DFT results

Task: estimate the transition-state theory on ωB97M-V//r2SCAN+rVV10 result for tricarbonyl(trimethylenemethane)ruthenium adsorbed on a full inhibitor layer of acetic acid (bound by AcOH + OH* → C2H3O2* + H2O; 5.4 per nm²), less one molecule per cell, on non-crystalline Al2O3 with 7.2 surface OH groups per square nanometer (A = 1.11 nm² per cell) (remark: not checked against measurements; one patch of a glass that a learned potential made; the reference layer relaxed to a lower form; the slab has a lower form; with estimated vibrations).
Answer: log10 of the rate constant of molecular desorption in s⁻¹ (150 °C) 11.3 and log10 of the rate constant of molecular desorption in s⁻¹ (250 °C) 12.5

Task: estimate the LAK on r2SCAN geometries result for an O atom (bonded to 2 In and 1 Ga at 1.96 to 2.11 Å) in amorphous In-Ga-Zn oxide (In:Ga:Zn = 2:1:1) (defect-free, quenched sample 4) (remark: such values missed their lab check; a learned potential made the glass; the sign means little, as η is near 1).
Answer: quadrupole coupling C_Q of ¹⁷O -3.46 MHz